DFT results

At the r2SCAN+rVV10 level, the reaction [C4H2S]H* + RuO4 → [C4H2S]ORuO2(OH)* at a full inhibitor layer of thiophene (bound by thiophene → C4H3S* + ½ H2; 4.7 per nm²) on bare Cu(111) slab (cell footprint 1.48 nm²) (remark: not checked against measurements) shows a TS energy relative to separated reactants of -0.31 eV and an adsorbed-product state energy with respect to the isolated reactants of -2.12 eV.

According to r2SCAN+rVV10, the reaction [C5H7N2]* + Ru(tmm)(CO)3 → [C5H7N2]Ru(tmm)(CO)2* + CO (Ru(tmm)(CO)3 = tricarbonyl(trimethylenemethane)ruthenium) at a full inhibitor layer of 1,3-dimethylimidazol-2-ylidene (bound by IMe → C5H7N2* + ½ H2; 3.4 per nm²), less one molecule per cell, on bare TiN(100) (1.78 nm² cell) (remark: not checked against measurements; from a constrained structure, not a true saddle) has a TS energy relative to separated reactants of 3.01 eV and an energy barrier with respect to the adsorbed state of 3.84 eV.

At the ωB97M-V//r2SCAN+rVV10 level, the reaction [C4H9S]* + HfCl4 → Cl* + [C4H9S]HfCl3* at a full inhibitor layer of butanethiol (bound by BuSH + OH* → C4H9S* + H2O; 3.8 per nm²) on hydroxylated monoclinic HfO2(-111) slab with a terminal OH density of 2.3 nm⁻² and a bridging OH density of 2.3 nm⁻² (cell footprint 1.31 nm²) (remark: not checked against measurements; in the adsorbed product the ligand only bridges to the surface) shows an adsorbed-product state energy with respect to the isolated reactants of -2.00 eV.

At the r2SCAN+rVV10 level, the reaction Mo(CO)3(cht·H)* + H2 → Mo(CO)2(cht·H)(H2)* + CO on methylated amorphous SiO2 (a model of SiOCH), with 2.8 Si-CH3 and 1.4 OH per nm², carrying the product of O-H* + Mo(cht)(CO)3 → O-Mo(CO)3(cht·H)* (1.45 nm² cell) (remark: not checked against measurements; one patch of a glass that a learned potential made; the precursor's own reaction is doubtful; the slab may have a lower form) shows an adsorbed-product state energy with respect to the isolated reactants of 0.82 eV, a ΔE, separated reactants → separated products of 1.03 eV and an E_des of the gaseous product of 0.21 eV.

According to transition-state theory on optB88-vdW//r2SCAN+rVV10, the reaction [C5H14NSi]* + HfCpCl3 → Cl* + [C5H14NSi]Hf(C5H5)Cl2* (HfCpCl3 = trichloro(cyclopentadienyl)hafnium) at a full inhibitor layer of (dimethylamino)trimethylsilane (bound by SiMe3(NMe2) → SiC5H14N* + ½ H2; 1.9 per nm²) on bare Ru(0001) (1.57 nm² cell, gas at 10 Pa) (remark: not checked against measurements; an unconfirmed saddle; with estimated vibrations) has a log10(k/s⁻¹) from the adsorbed state at 250 °C of 0.5.

According to r2SCAN+rVV10, the reaction C4H10O3P* + H2O → BuPO3H2 + OH* at a full inhibitor layer of butylphosphonic acid (bound by BuPO3H2 + OH* → PC4H10O3* + H2O; 5.4 per nm²) on amorphous Al2O3 surface with an OH density of 7.2 nm⁻² (cell footprint 1.11 nm²) (remark: one patch of a glass that a learned potential made; the reference surface relaxed to a lower form; the slab has a lower form) has a q_Bader of the reacting H atom at the transition state of 0.65 e.

At the transition-state theory on r2SCAN+rVV10 level, the reaction HfCp(NMe2)3 → Hf(C5H5)(NMe2)2* + NMe2* (HfCp(NMe2)3 = (cyclopentadienyl)tris(dimethylamido)hafnium) at a full inhibitor layer of butanethiol (bound by BuSH → C4H9S* + ½ H2; 6.1 per nm²), less one molecule per cell, on bare W(110) (1.48 nm² cell, gas at 10 Pa) (remark: not checked against measurements; from a constrained structure, not a true saddle; the reference layer relaxed to a lower form; with estimated vibrations) shows a log10 of the forward prefactor in s⁻¹ at 250 °C, with the adsorbed state as the initial state of 8.2 and a log10(k/s⁻¹) from the adsorbed state at 250 °C of -48.5.

According to optB88-vdW//r2SCAN+rVV10, (1,3-cyclohexadiene)(p-cymene)ruthenium adsorbed on monoclinic ZrO2(-111), hydroxylated (4.5 bridging OH per nm²) (cell footprint 1.33 nm²) (remark: not checked against measurements) has an energy of molecular adsorption, with negative values meaning bound of -1.30 eV.